Computed values

Formula	Space group	Case	measured	Method	Remark	Result
TaNb2N3	P-6m2	neutral Nb vacancy, under +1.5% of biaxial strain in the (0001) plane, 24-atom cell	-	DFT (PBEsol)	-	mean outward NN displacement Δr around the defect 0.098 Å; maximum host-atom displacement Δr_max 0.119 Å
AlNiLaSb	Pmn21	-	-	DFT (PBE)	-	N(E) within ~0.2 eV of EF 0.733 states/eV per atom
(11-20)-oriented ordered Ga0.5Al0.5Sb surface	R3m	8.8 Å thick layer	-	DFT (r2SCAN)	-	electron affinity (EA) 3.99 eV
GaIn2PAs2	Imm2	-	-	MACE-MPA-0 (machine-learned potential)	-	lowest ω_opt(Γ) (< 0 if imaginary) 57.28 cm-1
SnSi4CGe4	Cm	neutral Si monovacancy (site 3 of 4), pure-element reservoirs, 30-atom supercell	-	DFT (LDA)	doubtful: it includes the strain energy of another functional's geometry	E_form 1.07 eV
Ti2AlCuO6	R3	neutral O monovacancy (site 1 of 2), 40-atom host supercell	-	DFT (PBEsol)	-	calculated largest gap near EF 0.875 eV; calculated E_LUMO − E_HOMO 0.875 eV
(001)-oriented cubic cobalt diselenide surface	-	8.8 Å thick layer	bulk CoSe2 (pyrite, Pa-3): band gap 0 eV (a metal, no gap)	DFT (r2SCAN)	-	calculated VBM–CBM gap 0.00 eV
(11-20)-oriented NaTlF2 surface	R-3m	3.5 Å thick layer	-	DFT (PBEsol)	-	ionisation energy 5.96 eV
HfVO4	P21	(001) surface, 14.9 Å film	-	DFT (LDA)	-	work function Φ 3.02 eV
copper monotelluride	-	Cl substitutional on Te in a sheet, 12.5% Cl-doped	-	DFT (PBEsol)	-	N(E) within ~0.4 eV of EF 0.291 states/eV per atom
Ge2Si5C	I-4	neutral Li in an interstitial position, pure-element reservoirs, 32-atom supercell	-	WC	doubtful: it includes the strain energy of another functional's geometry	E_form 0.44 eV
ScSbSe2Te	R3m	atomically thin sheet, 1-layer	-	rev-vdW-DF2	-	formation energy from the elements -0.86 eV/atom
SnHf3Se8	P-3m1	-	-	optB88-vdW	-	N(E) within ~0.4 eV of EF 0.171 states/eV per atom
(010)-oriented Cu2NiPt surface	Cm	7.9 Å thick layer	-	BLYP	doubtful: it includes the strain energy of another functional's geometry	surface energy σ 1.51 J m⁻²
Mo4SeTe7	P3m1	-	-	HSE06@PBE	-	calculated largest gap near EF 0.926 eV; calculated E_LUMO − E_HOMO 0.926 eV
GeSi5	P3m1	P substitutional on Ge (site 2 of 2), 1-in-6 replacement	-	DFT (PBE)	-	cell parameter a 3.873 Å; unit-cell parameter c 19.14 Å; mean dopant–neighbour distance over the 4 closest atoms 2.342 Å; change in average atomic volume -0.729 %